Task: estimate the r²SCAN ΔSCF on r²SCAN+rVV10 geometries result for an O atom (in CrHO3; bonded to Cr; one of 2 alike) of the adsorbed product of the step O-CrO2Cl* + H2O → O-CrO2(OH)* + HCl (earlier: CrO2Cl2 binds at O-H and loses Cl as HCl) on (101) face of alpha-cristobalite SiO$_{2}$ carrying 4.9 hydroxyls per square nanometre as single silanols (coverage 0.61 per nm²) (remark: its lab check passed, but had no case like this; the product may have lower forms).
Answer: initial-state part of BE(O 1s) − BE(substrate O 1s) 0.72 eV